Calculated properties

r2SCAN+rVV10 with HSE06 band edges gives a V2O5 (001) [P21/m]/As2Te3 (001) [C2/m] junction a valence band offset ΔE_v (positive if lower in the substrate) of -2.39 eV and a conduction band offset ΔE_c (positive if lower in the substrate) of -0.224 eV.